CH3C(C)C(C)CH3* + O* → CH3C(C)C(C)CH2* + OH* step on the (10-11) surface of Ru by rev-vdW-DF2 => C-H bond length in the transition state (breaking bond) 1.56 Å, H–O distance in the transition state, forming bond 1.11 Å, modulus of the imaginary harmonic frequency of the transition structure on a rigid slab 624 cm⁻¹, net adsorbate charge at the transition state from Bader analysis -1.71 e, ZPVE correction to the forward barrier height -0.13 eV
Ag (space group Fm-3m), interstitial H, another low site, H next to 4 Ag, 1.78 Å from the nearest ideal Ag site by DFT-r2SCAN => lowest of the three local vibrational mode energies of H (host atoms fixed) 109 meV, second-lowest of the three local vibrational mode energies of H (host atoms fixed) 109 meV, highest vibrational mode energy ħω of H (host atoms fixed) 109 meV
solution equilibrium [MoO4]^2- + C2H4O2 <=> [MoO3(C2H3O2)(OH)]^2- with water as the solvent, ligand, in any protonation state: acetate by LC-ωPBE-D3(BJ)/SMD//B3LYP-D4 with no outer waters (remark: not checked against measurements, and ωB97M-V/SMD's mean absolute error on binding constants is 8.1 log units) => decadic logarithm of K_eq at 25 °C -2.8
Ta grain boundary diffusion along the Σ9 (221)[1-10] symmetric tilt boundary in fcc Cu by DFT-r2SCAN (remark: this method missed its lab check) => [1-10] diffusion activation energy, migration plus any defect formation 1.21 eV, [11-4] diffusion activation energy, migration plus any defect formation 1.43 eV
phosphorus–thallium neutral-atom pair in isolation, lowest state found, referenced to the free atoms by scalar-relativistic LDA (remark: not checked against measurements) => interaction energy at a separation of 0.6 Å 985.4 eV, interaction energy at a separation of 0.7 Å 591.6 eV, interaction energy at a separation of 0.8 Å 359.3 eV, interaction energy at a separation of 0.9 Å 219.8 eV
gas-phase dissociative ionization e⁻ + GeCl3(OSiMe3) → GeCl2(OSiMe3) + Cl⁺ + 2 e⁻ by PBE0-D3(BJ)//ωB97X-D3(BJ) (remark: not checked against measurements) => thermochemical onset at 0 K 16.82 eV
amorphous InGaZnO4, Ga atom (bonded to 4 O; 3.93 Å from the defect) at an O vacancy holding one H (charge +1; as H on metal; the missing O was bonded to 1 In, 1 Ga and 2 Zn; nearest metals Ga at 1.9 Å, In at 2.3 Å, Zn at 2.6 Å, Zn at 3.1 Å and In at 3.6 Å) by DFT-r2SCAN (remark: such values missed their lab check; a learned potential made the glass; includes a lasting rearrangement of the glass) => ⁷¹Ga quadrupolar coupling constant C_Q 14.5 MHz, quadrupolar asymmetry 0.16
Si(NH2)3(N(CH3)(SiH3)) + HF → SiH3(NHCH3) + SiF(NH2)3 (in water), pure water as a continuum only, non-dissociated solutes at 1 mol/L by ωB97M-V/SMD//B3LYP-D4 (remark: checked against only a few measurements; the continuum hydrates HF too weakly) => ΔG at 25 °C -94.9 kJ/mol, reaction energy (electronic, no ZPE or thermal corrections) -81.2 kJ/mol
gas-phase dissociative ionization e⁻ + BMe2(OCH2CF3) → BMe(OCH2CF3) + CH3⁺ + 2 e⁻ by r2SCAN-D4//ωB97X-D3(BJ) (remark: not checked against measurements) => thermochemical onset at 0 K 14.24 eV
an isolated pair of neutral N and Hf atoms, lowest electronic state found, relative to the separate atoms by scalar-relativistic ωB97M-V (remark: not checked against measurements; lacks spin-orbit coupling, which matters here) => interaction energy at a separation of 0.8 Å 131.4 eV, interaction energy at a separation of 0.9 Å 73.89 eV, interaction energy at a separation of 1 Å 40.58 eV, interaction energy at a separation of 1.1 Å 21.22 eV, interaction energy at a separation of 1.2 Å 9.674 eV, interaction energy at a separation of 1.3 Å 2.669 eV
α-cristobalite SiO2(101) with 4.9 single silanols per nm², reaction O-H* + BCl3 → O-BCl2* + HCl (first ligand exchange), 1.63 nm² cell by HSE06-D3(BJ)//r2SCAN+rVV10 (remark: r2SCAN+rVV10 missed its lab check on barriers; a lower path may exist; other bonds change too) => TS energy vs. separated reactants -0.35 eV, E_a,rev (from adsorbed products) 0.76 eV
TiN(001)/m-ZrO2(010)/TiN(001) (+5.5 O/nm²), O atom (bonded to 1 H at 1.02 Å, 1 Ti at 2.02 Å and 1 Zr at 2.06 Å; bonded to the added H; 2.0 Å into the monoclinic ZrO2(010) from the electrode's outer plane) at H on O's site (2.0 Å into the monoclinic ZrO2(010) from the electrode's outer plane) in a stack by DFT-r2SCAN (remark: one small model of the interface; includes a wider rearrangement of the stack; atoms move off their sites) => ground-state Bader charge of O -1.29 e, electron gain on the core-hole atom in bands within about 1 eV of the Fermi level 0.00
gaseous GeF(NH2)3, name: triaminofluorogermane by ωB97M-V//ωB97X-D3(BJ) => cation energy change on optimisation from the neutral molecule's geometry -1.13 eV
Pt substituting for one Rh atom 4.5 Å beneath the stepped Rh(211) surface by rev-vdW-DF2 => vertical position of Pt above the clean surface's outermost atoms -4.54 Å, off-centre displacement of the platinum atom 0.01 Å, minimum Pt–Rh interatomic distance 2.69 Å, q_Bader(Pt) -0.27 e, max. host atom displacement 0.02 Å
V (vanadium metal) (space group Im-3m), glide by [001] on the (110) slip plane by LDA on r2SCAN geometries (remark: not checked against measurements) => unstable stacking-fault energy, relaxed only along the normal 1401 mJ/m²
the reaction 6 Zn(C2H5)2(g) + 2 MoOF4(g) → Mo(s) + MoO2F2(g) + 6 Zn(C2H5)F(g) + 3 C2H4(g) + 3 C2H6(g) by ωB97M(2) with measured sublimation enthalpies (remark: the same calculation in ωB97M-V missed its lab check) => reaction enthalpy ΔH at T = 298 K -2.02 eV
zinc-blende SiGe, boron–vacancy complex (BSi–VSi), an ordered alloy, charge -1, spin 1, about Cs symmetry, nucleus: Si with 4 Ge at 2.40 to 2.42 Å, 2.42 Å from the atom with the most spin, mean of 2 alike by DFT-HSE06 (remark: the isotropic part lacks core polarization) => A_iso(²⁹Si) -13.7 MHz, b(²⁹Si) (A∥ = a + 2b) -3.00 MHz
Cl–Si(111) (one Si–Cl bond per top-layer atom), surface Si atom (bonded to 3 Si, and to C of the adsorbate; 2.0 Å below the adsorbate-free surface's top heavy atom) beside reacted AlMe3 (split into C2H6AlCl (with Cl from the slab, with no bond to the surface) and CH3 (on Si)), adsorbate coverage of 0.87 per nm² by r2SCAN ΔSCF on r2SCAN+rVV10 geometries (remark: its lab check passed, but had no case like this; other products may be lower) => BE(Si 2p3/2) relative to E_vac of the surface prior to adsorption (single-line experimental calibration) 105.19 eV, E_B(Si 2p3/2) − E_B(substrate Si 2p3/2) 0.12 eV, initial-state term of ΔE_B(Si 2p3/2) relative to the substrate line -0.10 eV, core-hole screening contribution to the Si 2p3/2 BE shift relative to the substrate signal 0.22 eV
substrate-free Hf0.5Zr0.5O2 film with a thickness of 8 cation layers, cut parallel to the (001) plane of the polar Pca21 crystal, spontaneous polarization along c, Hf and Zr on alternating atomic planes, 1 F⁻ per 26 Å² added at the positive surface with an equal number of O exchanged for F at the negative one by r2SCAN+rVV10 (remark: not checked against measurements) => cation sublattice layer spacing L1–L2 (L1 at the positive face of the polarization P) 2.393 Å, cation sublattice layer spacing L2–L3 (L1 at the positive face of the polarization P) 2.511 Å, cation sublattice layer spacing L3–L4 (L1 at the positive face of the polarization P) 2.517 Å, cation sublattice layer spacing L4–L5 (L1 at the positive face of the polarization P) 2.527 Å, cation sublattice layer spacing L5–L6 (L1 at the positive face of the polarization P) 2.524 Å, cation sublattice layer spacing L6–L7 (L1 at the positive face of the polarization P) 2.543 Å
cobalt–yttrium neutral-atom pair in isolation, lowest state found, referenced to the free atoms by scalar-relativistic r2SCAN (remark: not checked against measurements) => interaction energy at a separation of 0.6 Å 950.4 eV, interaction energy at a separation of 0.7 Å 530.9 eV, interaction energy at a separation of 0.8 Å 293.0 eV
amorphous In-Ga-Zn oxide (In:Ga:Zn = 1:4:1), O vacancy holding one H (charge 0; as H on metal; the missing O was bonded to 3 Ga; nearest metals Ga at 1.8 Å, Ga at 2.0 Å, Ga at 2.3 Å, In at 2.9 Å and Zn at 3.1 Å) by HSE06 on r2SCAN geometries (remark: not checked against measurements; a learned potential made the glass; the structure isn't a minimum in HSE06; this form is never the stable one in HSE06) => standard deviation of the full EPR spectrum due to In, Ga and H hyperfine splittings 540.8 mT, rms EPR linewidth ΔB_rms (whole pattern, In, Ga and H hyperfine structure, top-contributing nucleus left out) 12.1 mT, unpaired-spin participation ratio relative to the cell size (about 170 atoms) 0.035
a free-standing (011) film of 8 cation layers cut from polar orthorhombic (Pca21) ZrO2, polar axis c, with 1 HF taken up on each face per 38 Å² cell by r2SCAN+rVV10 (remark: not checked against measurements; it may have no barrier to the lower form; sensitive to the arrangement of H; only metastable; the k-mesh can miss a band edge) => EA (bulk band edge, positive polar face) 2.64 eV, electron affinity E_vac − E_C (bulk E_C, surface with negative bound polarization charge) 4.44 eV
(100) LiF, reaction Li* + F* + Ga(NMe2)3(g) → Li(NMe2)* + GaF(NMe2)2(g) at a top Li atom (originally bonded to 5 F), 1.18 nm^2 surface supercell by rev-vdW-DF2//r2SCAN+rVV10 (remark: not checked against measurements) => reaction energy of the ligand's uptake 2.21 eV
SiH2(NEt2)2 adsorbed on fluorinated monoclinic HfO2(-111), with 18.3 F per nm², molecular adsorption, coverage 0.57 nm⁻² by rev-vdW-DF2//r2SCAN+rVV10 (remark: not checked against measurements; the surface is metastable, as it has a lower form; a bond of the surface opens) => adsorbate binding energy E_b (more negative = stronger binding) -1.17 eV
indium zinc oxide (amorphous, 5 In per 1 Zn), O atom (neighbours In at 2.14 Å (which has 6 O), In at 2.16 Å (5 O), In at 2.16 Å (6 O), In at 2.32 Å (6 O)), quenched structure 1, no defects by DFT-r2SCAN (remark: not checked against measurements; a learned potential made the glass) => initial-state O 1s core-level binding energy shift relative to the O average in the defect-free film 0.33 eV
Ba-doped polar orthorhombic Hf0.5Zr0.5O2 (Pca2₁) with Ba on 6.25% of cation sites and charge-compensating vacancies on 3.12% of O sites, (001)-oriented film, ε = -2% (biaxial), one Hf15Zr15Ba2O62 special quasirandom structure, monodomain, x1 along the long cell axis, x3 along P referenced to fluorite by DFT-PBEsol (remark: not checked against measurements) => elastic modulus C11 391 GPa, elastic modulus C22 316 GPa, elastic modulus C33 347 GPa, elastic modulus C23 121 GPa, elastic modulus C13 126 GPa, elastic modulus C12 166 GPa
C2H4* → CH2CH* + H* on Ir(111) precovered with 7.8 CH/nm², cell cross-section 1.03 nm^2 by harmonic transition-state theory on rev-vdW-DF2 (remark: this method missed its lab check on clean surfaces' barriers; any barrier to entering the layer is left out) => log10(reaction probability per collision from the gas) at 300 °C, site blocking by the layer ignored -0.2
Mg-doped polar orthorhombic Hf0.5Zr0.5O2 (Pca2₁) with Mg on 3.12% of cation sites and charge-compensating vacancies on 1.56% of O sites, unstressed, a single quasi-random Zr16Hf15MgO63 supercell, uniform P reversal in which polar and spacer layers trade places by r2SCAN+rVV10 (remark: this method missed its lab check; another path to the same state is lower; real films switch at far lower fields) => theoretical intrinsic coercivity from the steepest slope of the polarization-reversal path, forward 17.6 MV/cm, intrinsic E_c from the steepest slope of the path (backward) 14.5 MV/cm
O⁺ elimination from SbO2Br⁺ in vacuum to yield SbOBr by ωB97M-V//ωB97X-D3(BJ) (remark: not checked against measurements) => fragmentation energy at 0 K 5.24 eV
O vacancy near the a-SiO2/monolayer-MoS2 interface, interface 1, depth 2.7 Å into a-SiO2, 2 silicon neighbors by HSE06+D3(BJ) (remark: one site in one model) => spin-only total magnetic moment of the supercell, charge state +1 1 μB, shortest distance between Si atoms on opposite sides of the vacancy, charge state +1 4.87 Å, Hirshfeld spin on the main spin-bearing atom, Si, q = +1 0.74 μB
CO adsorbed on Si-terminated C54-TiSi2(111) by detailed balance with unit sticking on optB88-vdW//rev-vdW-DF2 (remark: the same calculation in rev-vdW-DF2 missed its lab check on binding energies) => base-10 logarithm of the desorption rate constant in s⁻¹ at 200 °C 2.8, base-10 logarithm of the desorption rate constant in s⁻¹ at 300 °C 5.0, base-10 logarithm of the desorption rate constant in s⁻¹ at 400 °C 6.6
aluminum- and fluorine-doped Hf0.5Zr0.5O2 in the nonpolar Pbcn o-phase (3.12% of cation sites and 1.56% of anion sites, respectively), zero pressure, one Zr16Hf15AlO63F SQS by DFT-PBEsol (remark: not checked against measurements) => energy relative to the polar orthorhombic Pca2_1 phase 74.2 meV per formula unit